Computed values

Hf2ZrCo3 in P4/mmm, (110) surface, 8.8 Å film by r²SCAN → density of electronic states g(E) within roughly 0.2 eV on either side of the Fermi level 0.639 states/eV per atom, spin polarisation near the Fermi level 11.96 %
Cu$_{2}$CoLa$_{8}$ in C2/m, no. 12, $\mathrm{Ni_{Cu}}$, sublattice concentration 1/6 by PBEsol → substitutional energy -0.5 eV
WGe2 in Pnma, (001) surface, 4.3 Å film by PBEsol → work function Φ 4.8 eV
TeO$_{3}$ in C2/m, no. 12, two-dimensional (2D) nanosheet, 2L by N12-SX → ionization potential 10.5 eV
InPt$_{6}$Mg$_{5}$ in Immm, no. 71, (001) facet, film thickness 18.8 Å by r²SCAN → work function Φ 4.2 eV
ordered Mg$_{0.4}$Cd$_{0.6}$S in R$\bar{3}$m, no. 166, (11$\bar{2}$0) facet, film thickness 3.8 Å by HISS → electron affinity χ 3.7 eV
Cs3BP2 in C2/c by HSE06 → calculated minimum direct band gap 2.453 eV
ordered Mg$_{0.2}$Zn$_{0.8}$Zr in P4/mmm, no. 123, (101) facet, film thickness 9.7 Å by HSE06 → work function Φ 3.8 eV
Ni$_{7}$PdFe$_{4}$ in P$\bar{1}$, no. 2, $\mathrm{Pd_{Fe}}^{0}$ (next to 3 Fe, 8 Ni and 1 Pd), 24-atom host supercell, chemical potentials taken from the elemental phases by r2SCAN+rVV10 (remark: doubtful: it includes the strain energy of another functional's geometry) → E$_{form}$ 0.1 eV
Mn2AuC in R-3m, (11-20) surface, 4.3 Å film by r²SCAN → density of electronic states g(E) within roughly 0.2 eV on either side of the Fermi level 0.446 states/eV per atom, spin polarisation near the Fermi level -31.91 %, maximum local spin moment 3.422 μB
CrCo3Rh5 in Imm2 by r²SCAN (remark: doubtful: the cells may be in different spin or electronic states, so their differences needn't come from the stated change) → heat of formation 0.1 eV per atom
Al$_{4}$Zr$_{8}$CN$_{3}$ in P$\bar{3}$m1, no. 164, $\mathrm{F_{N}}$ (site 2 of 2), sublattice concentration 1/9 by SG4 → density of electronic states g(E) within roughly 0.4 eV on either side of the Fermi level 0.430 states/eV per atom
SnPt$_{4}$Sc$_{5}$ in P4/mmm, no. 123, (110) facet, film thickness 9.2 Å by PBEsol → surface energy σ 1.1 J/m²
Ag$_{5}$PdBa$_{6}$ in Cmmm, no. 65, (100) facet, film thickness 8.4 Å by HISS (remark: doubtful: it includes the strain energy of another functional's geometry) → surface energy σ 0.4 J/m²
ordered Hf$_{0.5}$Zr$_{0.5}$V$_{2}$ in F$\bar{4}$3m, no. 216, $\mathrm{Ti_{Hf}}$, sublattice concentration 1/4 by r²SCAN → substitutional energy 0.2 eV
Cu$_{2}$GeTe$_{3}$, (010) slab, ~13 Å thick by BEEF-vdW → work function Φ 4.8 eV
Sr$_{2}$B$_{2}$S$_{5}$ in P1, no. 1, $\mathrm{Ba_{Sr}}$ (8-fold site), sublattice concentration 1/8 by DD-r2SCANH → calculated largest E$_{g}$ near the Fermi energy 4.723 eV, calculated occupied-unoccupied gap 4.723 eV
Al$_{3}$Co$_{3}$WTi in P$\bar{4}$m2, no. 115, $\mathrm{Cr_{W}}$, sublattice concentration 1/4 by PBEsol → substitutional energy 0.0 eV
MoLa$_{2}$O$_{6}$ in I4$_{1}$/acd, no. 142, $\mathrm{Ru_{Mo}}$, sublattice concentration 1/4 by PBEsol → net μ$_{spin}$ per cell 2 μB, maximum local spin moment 0.846 μB
HfCo$_{2}$Si$_{2}$ in I4/mmm, no. 139, $\mathrm{Ge_{Co}}$, sublattice concentration 1/10 by BEEF-vdW → substitutional energy 2.6 eV
Ga$_{3}$MnLa$_{3}$Ge$_{2}$ in P$\bar{6}$2m, no. 189, (10$\bar{1}$0) facet, film thickness 18.7 Å by TASK (remark: not the ground state; doubtful) → work function Φ 2.0 eV
B1 AlN, $\mathrm{Cl_{N}}$, 3.7% Cl doping by PBEsol (remark: doubtful: the moment doesn't fit the electron count, so bands are partly filled on this k-mesh) → net μ$_{spin}$ per cell 0.667 μB, maximum local spin moment 0.094 μB
Ca2Hf3O8 in C2/m by MACE-MPA-0 (machine-learned potential) → volume 14 Å3/atom
LaMg$_{2}$Ca in Fm$\bar{3}$m, no. 225, $\mathrm{Mg_{Ca}}^{0}$, 32-atom host supercell, chemical potentials taken from the elemental phases by PET-OMat-S (machine-learned potential) → E$_{form}$ 0.2 eV
Mn$_{2}$GdSi$_{2}$ in I4/mmm, no. 139, (100) facet, film thickness 3.9 Å by HSE03 → work function Φ 4.0 eV
CaRbCsCl$_{4}$, (100) slab, about 8 Å thick, with strontium in place of the outermost calcium by HSEsol → calculated minimum direct band gap 5.766 eV
La4YSe5 in I4/mmm by PET-OMAD-S (machine-learned potential) → volume 26 Å3/atom
Mg$_{2}$Ge in P$\bar{6}$2m, no. 189, (10$\bar{1}$0) facet, film thickness 18.5 Å by MS-B86bl (remark: doubtful: it includes the strain energy of another functional's geometry) → surface energy σ 0.8 J/m²
Al$_{2}$Rh$_{3}$W in P4/mmm, no. 123 by r²SCAN → volume 14 Å3/atom
ordered W$_{0.5}$Mo$_{0.5}$Al in P4mm, no. 99, (110) facet, film thickness 11.4 Å by LDA → density of electronic states g(E) within roughly 0.2 eV on either side of the Fermi level 0.450 states/eV per atom
Si$_{7}$C in Cm, no. 8 by r²SCAN → a 13.64 angstrom, b lattice parameter 3.630 angstrom, unit-cell parameter c 12.61 angstrom
Y4Sn3Si5 in C2 by PBEsol → B$_{0}$ 73 GPa